A Zn atom (neighbours O at 1.89, 1.92 and 2.11 Å; nearest metal Ga at 3.00 Å; 2.21 Å from the defect) at an O vacancy holding one H (charge 0; as H on metal; the missing O was bonded to 2 Ga and 1 Zn; nearest metals Ga at 1.7 Å, Ga at 2.0 Å, Zn at 2.2 Å, Ga at 3.3 Å and Ga at 3.3 Å) in amorphous In-Ga-Zn-O (In:Ga:Zn = 1:4:1) was studied in LAK on r²SCAN geometries (remark: a learned potential made the glass; it may ionize in a larger cell; this form is never the stable one in HSE06), where its net s spin on the atom (in its PAW sphere) equals 0.015 electrons, its net p spin on the atom (in its PAW sphere) equals 0.016 electrons and its net d spin on the atom (in its PAW sphere) equals 0.014 electrons.
An In atom (neighbours O at 2.06, 2.10, 2.10, 2.28 and 2.36 Å; nearest metal Ga at 2.96 Å; 2.15 Å from the defect) at an O vacancy (charge +1; the missing O was bonded to 2 In and 1 Ga; nearest metals Ga at 1.9 Å, In at 2.1 Å, In at 3.0 Å, Ga at 3.7 Å and Ga at 3.7 Å) in amorphous InGaZnO4 was studied in HSE06 on r²SCAN geometries (remark: a learned potential made the glass; it may ionize in a larger cell; this form is never the stable one in HSE06), where its net s spin on the atom (in its PAW sphere) equals 0.025 electrons, its net p spin on the atom (in its PAW sphere) equals 0.025 electrons and its net d spin on the atom (in its PAW sphere) equals 0.009 electrons.